Simulation summary

B2GP-PLYP-D3(BJ)//ωB97X-D3(BJ) run on gas-phase dissociative electron attachment e⁻ + SnMe3(OSiMe3) → SnMe3⁻ + OSiMe3 (remark: not checked against measurements) finished: 0 K thermochemical threshold energy = 2.89 eV